DFT (PBE) gives hexagonal Ge3 Sm2 Zn6 (P-62m, hexagonal) a shear modulus of 50.2 GPa and a tensile modulus of 124 GPa.

DFT (PBE) predicts that rhombohedral C5 Ho1 Ta3 W1 (R3m, rhombohedral) (NSP calculation) has a shear modulus of 189 GPa and a tensile modulus of 463 GPa.

DFT (r2SCAN) gives TiTa2B4 (Immm) a shear modulus of 238 GPa and a tensile modulus of 560 GPa.

r2SCAN+rVV10 gives orthorhombic O4 Sm1 Ta1 (Cmc2<sub>1</sub>, orthorhombic) a shear modulus of 70.5 GPa and a tensile modulus of 180 GPa.

DFT (PBE) gives monoclinic Sm1 Zn4 (C2/m, monoclinic) a shear modulus of 25.4 GPa and a tensile modulus of 68 GPa.

DFT (r2SCAN) predicts that VMoRe2 (Fm-3m) has a shear modulus of 149.4 GPa and a tensile modulus of 386 GPa.

DFT (r2SCAN) gives Li2IrP (P63/mmc) a shear modulus of 27 GPa and a tensile modulus of 73 GPa.

DFT (r2SCAN) gives cubic Gd1 Ir1 (Fm-3m, cubic) a shear modulus of 25 GPa and a tensile modulus of 70 GPa.

DFT (r2SCAN) gives hexagonal Au1 Bi2 Gd6 (P-62m, hexagonal) a shear modulus of 31 GPa and a tensile modulus of 80 GPa.

DFT (r2SCAN) predicts that tetragonal Ni1 Ru1 Si2 Y1 (I-4m2, tetragonal) has a shear modulus of 93.3 GPa and a tensile modulus of 234 GPa.

DFT (r2SCAN) gives hexagonal Li<sub>3</sub>P a shear modulus of 36 GPa and a tensile modulus of 84 GPa.

DFT (r2SCAN) gives alpha-AgF<sub>2</sub> (Pbca, orthorhombic) a shear modulus of 20 GPa and a tensile modulus of 55 GPa.

DFT (r2SCAN) gives orthorhombic As2 Ce1 Co1 Ru1 (Cmme, orthorhombic) a shear modulus of 66 GPa and a tensile modulus of 165 GPa.

DFT (PBE) gives NdNiGa (P-62m) a shear modulus of 22.9 GPa and a tensile modulus of 63 GPa.

DFT (r2SCAN) predicts that cubic F1 Tl1 (Fm-3m, cubic) has a shear modulus of 10 GPa and a tensile modulus of 28 GPa.

DFT (r2SCAN) gives tetragonal Ge2 Nb3 (P4/mbm, tetragonal) a shear modulus of 99 GPa and a tensile modulus of 252 GPa.

r2SCAN+rVV10 gives Ca2Eu3Br4F6 (I4mm) a shear modulus of 27 GPa and a tensile modulus of 67 GPa.

DFT (r2SCAN) gives hexagonal Cd3 K1 Na2 P3 (P6<sub>3</sub>/mcm, hexagonal) a shear modulus of 19 GPa and a tensile modulus of 48 GPa.

r2SCAN+rVV10 gives Rb2HgSe (Fm-3m) a shear modulus of 11 GPa and a tensile modulus of 28 GPa.

r2SCAN+rVV10 gives trigonal Ca1 Ga1 Sn1 (P3m1, trigonal) a shear modulus of 32 GPa and a tensile modulus of 79 GPa.

DFT (r2SCAN) predicts that hexagonal Mg1 S2 Zr1 (P6<sub>3</sub>/mmc, hexagonal) (NSP calculation) has a shear modulus of 70 GPa and a tensile modulus of 173 GPa.

DFT (r2SCAN) predicts that hexagonal B2 Ca1 Rh3 (P6/mmm, hexagonal) has a shear modulus of 111.9 GPa and a tensile modulus of 284 GPa.

r2SCAN+rVV10 gives tetragonal As1 Te1 Th1 (I4/mmm, tetragonal) a shear modulus of 44 GPa and a tensile modulus of 113 GPa.

r2SCAN+rVV10 predicts that ScPdP (F-43m) has a shear modulus of 43 GPa and a tensile modulus of 117 GPa.